Calculated properties

According to GFN1-xTB (tight binding), ordered Ge$_{0.125}$Si$_{0.875}$ (R3m) ((0001) plane strained biaxially by -2%) (remark: doubtful: the gap is so narrow that the bands may be inverted) has a mean electron mass of 0.32 electron masses.